r2SCAN gives Si0.5Y0.5O1.5N0.17 on a 4H-SiC substrate (remark: a learned potential made the glass) a density of the dielectric of 3.87 g/cm3 and a relative permittivity of the insulating film at optical frequencies of 3.18. r2SCAN+rVV10 predicts that the cubic PbS(110)/c-BN(110) interface has an interfacial work of separation of 0.337 J/m2, a minimum distance across the interface d_min of 3.06 Å and an interface dipole potential of 0.0650 eV. r2SCAN+rVV10 with HSE06 band edges gives R-3m YOF(0001) on F-43m BP(110), fit 3 a VBM of the film relative to the substrate of -2.70 eV and a CBM of the film relative to the substrate of 2.01 eV. r2SCAN+rVV10 predicts that the fcc Al(111)/orthorhombic ZnSb(010) interface, coincidence cell 3 has a minimum distance across the interface d_min of 2.57 Å and an interface dipole potential of -0.272 eV. r2SCAN+rVV10 gives Cmcm V2B3(010) on R3m NiS(11-20) an interfacial work of separation of 3.77 J/m2, a minimum distance across the interface d_min of 2.12 Å and a contact potential difference of -1.38 eV. r2SCAN+rVV10 predicts that Fm-3m Au(111) on I4/mmm Ca4Bi2O(001), fit 2 has a minimum distance across the interface d_min of 2.81 Å and an interface dipole potential of 1.89 eV. r2SCAN predicts that NaNi4Zn8 (I4/mmm) has an enthalpy of formation of -0.19 eV/atom. r2SCAN+rVV10 predicts that the C15 YNi2(111)/monoclinic Ga4GeO8(20-1) interface has a minimum distance across the interface d_min of 2.11 Å and an interface dipole potential of -3.15 eV. r2SCAN+rVV10 predicts that the c-BN(111)B/tetragonal Ba2TiSi2O8(100) interface has an interfacial work of separation of 2.68 J/m2, a minimum distance across the interface d_min of 1.38 Å and an interface dipole potential of 2.60 eV. r2SCAN+rVV10 predicts that the bcc V(100)/cubic RuSi(100) interface (remark: this method failed a lab check: work of separation) has an interfacial work of separation of 4.64 J/m2. a dielectric-dependent hybrid + SOC predicts that the β-Ga2O3/β-AlGaO3 interface grown on β-AlGaO3(001) (remark: this method failed a lab check: barrier for holes) has a VBM of the first layer relative to the second layer of 0.0990 eV. r2SCAN+rVV10 predicts that the tetragonal Hf3Te2(001)/fcc Al(100) interface has an interfacial work of separation of 0.448 J/m2, a minimum distance across the interface d_min of 3.17 Å and a contact potential difference of -0.216 eV. r2SCAN+rVV10 gives the α-Ti3AlC2(0001)/CuAl2-type FeSn2(110) interface an interfacial work of separation of 3.38 J/m2, a minimum distance across the interface d_min of 2.70 Å and a contact potential difference of 0.321 eV. HSE06 + SOC predicts that the GaAs0.1875P0.5Sb0.3125/In0.5Al0.5As0.75P0.25 interface grown on GaAs0.8125Sb0.1875(001) has a CBM of the second layer relative to the first layer of -0.0952 eV, a VBM of the first layer relative to the second layer of 0.461 eV, a theoretical Eg(first layer) of 1.36 eV and a theoretical Eg(second layer) of 1.73 eV. r2SCAN gives Ti5VC3 (C2/m) a cell volume per atom of 12.7 Å³/atom. r2SCAN+rVV10 gives a film of Al3Sc(111) on V-terminated V2AlC(0001) an interfacial work of separation of 3.96 J/m2, a min(W_sep, 2γ_metal) of 3.00 J/m2, a wetting angle of 0 deg and an interfacial separation of 2.25 Å.